First-principles data

## O interstitial in amorphous InGaZnO₄ (cooling rate 270 K/ps), at a site where it rests at charge 0 as a peroxide ion, with O bonded to Zn at 2.02 Å, Ga at 2.06 Å, and O bonded to Ga at 1.98 Å, Zn at 2.03 Å, Fermi level at the conduction band minimum, against ½O2
DD-PBE0 results
remark: a learned potential made the glass; not checked against measurements, and a related check on crystals missed; one site in one model; includes a lasting rearrangement of the glass
formation energy of the defect in the 0 charge state: 0.55 eV
formation energy of the defect in the -2 charge state: -2.74 eV

## Zr-doped tetragonal HfO₂ (P42/nmc) with 25% of the cation sites substituted, 0 GPa, Hf₂₄Zr₈O₆₄ quasirandom supercell, single configuration
DFT (PBEsol) results
shortest pseudocubic lattice parameter: 5.051 Å
intermediate pseudocubic lattice parameter: 5.051 Å
largest of the three pseudocubic cell lengths: 5.171 Å

## homogeneous gas reaction in which TiBr₄ and SiH(CH₃)₃ swap ligands to yield TiHBr₃ and SiBr(CH₃)₃
ωB97X-D3(BJ) results
Ti-H distance (new bond, first product): 1.65 Å
Mayer bond index for the Ti-H bond formed in the first product: 0.97
Hirshfeld charge of Ti in the first product: 0.34 e
Si–Br internuclear separation for the new bond in the second-listed product: 2.24 Å
Mayer's bond order for the new silicon-bromine bond in the second-listed product: 1.06
q_Hirshfeld(Si) in product 2: 0.37 e

## cubic yttrium oxide, P_Y, 24d site, 6 oxygen neighbours, average distance 2.28 Å, growth conditions that minimize the formation energy, with phosphorus at -0.07 eV and yttrium at -3.67 eV relative to the pure elements
r2SCAN with HSE06 band edges results
remark: not checked against measurements
charge-state +2 formation energy (EF at the VB maximum): -3.93 eV
charge-state +1 formation energy (EF at the VB maximum): 0.62 eV
charge-state 0 formation energy (EF at the VB maximum): 3.50 eV
defect formation energy at mid-gap: 1.72 eV